Calculated properties

When Cd4Hg2S4TeSe [P1] is calculated with PET-MAD-S 1.6 (machine-learned potential), the polycrystalline transverse sound velocity is 1.517 km/s and the Debye temperature from elastic wave velocities is 168.6 K.
We ran revPBE0 on B$_{2}$CdO$_{6}$Pb [#148] and found that its lowest zone-centre optic mode frequency (negative when imaginary) is 114.6 cm-1.
We ran GGA-PBEsol on ThSi2-type Si$_{2}$Y [#141] (+3% (110) biaxial strain) and found that its N(E) within ~0.2 eV of E$_{F}$ is 0.388 states/eV per atom, its strain energy per atom is 18.58 meV/atom and its average in-plane normal stress (+ tensile, − compressive) is 5.077 GPa.
We ran r²SCAN on ordered Si$_{0.5}$Ge$_{0.5}$ [#69] (external pressure of 1 GPa) and found that its calculated smallest direct gap is 0.356 eV.